Computed values

We ran GGA-PBEsol on Ta2Pt2AlIn (P-4m2) and found that its lowest optical phonon at the zone centre (negative if imaginary) is 109.2 cm⁻¹.
We ran optB88-vdW on BiLaO<sub>6</sub>Sn<sub>2</sub> (R-3) (uniaxial strain ∥ [11-20]: +1%) and found that its mean electron effective mass is 0.72 electron masses.
When NiScTi (Pnma) is calculated with r²SCAN, the density of states within about 0.4 eV of the Fermi level is 0.729 states/eV per atom, the shear modulus (Hill average) is 43.18 GPa, the Young's modulus (Hill average) is 114.9 GPa, the Poisson's ratio (Hill average) is 0.330, the longitudinal speed of sound in a polycrystal is 5.827 km/s and the transverse speed of sound in a polycrystal is 2.935 km/s.
When ClN<sub>3</sub> (Cmc2<sub>1</sub>) (under 4 GPa) is calculated with SOGGA11-X, the computed smallest direct gap is 5.596 eV.
When AsIn<sub>2</sub>Ni<sub>3</sub> (R-3m) (cell parameters taken from Mg<sub>2</sub>Ni<sub>3</sub>As) is calculated with vdW-DF2, the density of states within about 0.2 eV of the Fermi level is 0.606 states/eV per atom.
When Na<sub>4</sub>O<sub>5</sub>Te (I4) (+1% equibiaxial strain in (110)) is calculated with GGA-PBEsol, the mean electron effective mass is 0.46 electron masses.
We ran vdW-DF-C09 on NbPtTaTe<sub>6</sub> (Cm) (-1.5% equibiaxial strain in (001)) and found that its density of states within about 0.2 eV of the Fermi level is 0.237 states/eV per atom.
We ran HSE on CuIn3Bi3 (Fmm2) (remark: doubtful: it includes the strain energy of another functional's geometry) and found that its formation energy is 0.12 eV per atom.